Simulation summary

## Au3Ag2Pd (P21/m, no. 11)
DFT-r2SCAN results
nearest neighbours (Pd–Au): 2.85 Å
nearest neighbours (Ag–Ag): 2.86 Å
nearest neighbours (Ag–Au): 2.86 Å